We ran DFT (r2SCAN) on the metal with the most spin at an O vacancy holding one H (charge 0; with one electron trapped on metals) in non-crystalline In–Ga–Zn oxide with [In]:[Ga]:[Zn] = 1:4:1 (remark: not checked against measurements; a learned potential made the glass; this method's Ga and In couplings were 30 to 70% too small in two measured radicals; the isotropic part lacks core polarization; such forms are almost never the stable ones; some sites may ionize in a larger cell; some sites have a separate and much higher structure than the next lower charge's) and found that its isotropic ⁶⁹Ga hyperfine coupling, mean over 17 sites where that is Ga is 2431 MHz, its lowest isotropic hyperfine constant a_iso for ⁶⁹Ga of 17 sites where that is Ga is 1175 MHz, its highest ⁶⁹Ga Fermi-contact hyperfine coupling across 17 sites where that is Ga is 4287 MHz, its spread (1σ) of the ⁶⁹Ga Fermi contact coupling constant over 17 sites where that is Ga is 869 MHz, its isotropic ⁶⁹Ga hyperfine coupling (mean over the 10 sites where it's bonded to 3 O) is 2399 MHz and its isotropic ⁶⁹Ga hyperfine coupling (mean over the 3 sites where it's bonded to 3 O and 1 H) is 2285 MHz.
We ran rev-vdW-DF2 on HCOOH* dissociation to HCO* + OH* on Ru(10-15) with 1.2 chd/nm² preadsorbed (1.69 nm² cell, chd: 1,3-cyclohexadiene) (remark: this method missed its lab check on clean surfaces' barriers) and found that its energy barrier for the surface reaction from the adsorbed initial state is 0.43 eV and its reverse activation barrier from the separately adsorbed products is 1.26 eV.
We ran r2SCAN + one-dimensional multiphonon theory with HSE06 coupling on the Ca_Ga–Cd_Ga center in wurtzite gallium nitride (P63mc) (net spin 0 μB at charge 0 and 1 μB at charge -1) (remark: the spin is unsure; may be a broken-symmetry spin state; depends on the cell's size; near or past the s-wave limit, so it only shows fast capture; such values missed their lab check badly, and real capture can be far faster) and found that its hole trapping cross-section at 300 K, direct multiphonon mechanism, trap charge -1 before capture is 5.6e-14 cm².
We ran PBEsol (partly with r2SCAN force constants) + T-matrix on the P_In defect in ZnInGaO4 (indium gallium zinc oxide) (R3m) (ordered model, charge +2) (remark: not checked against measurements; the defect's scattering is probably a little low; a charged defect's resonance can depend on the cell's size; the real, disordered material conducts heat much less well) and found that its lowest phonon resonance frequency (sharp or broad resonance) in the scattering phase shifts is 2.3 THz.